Simulation summary

## CsInS2 in R-3m, with the lattice vectors of CsScS2
r²SCAN results
reciprocal of the direction-averaged inverse hole effective mass: 0.698 mₑ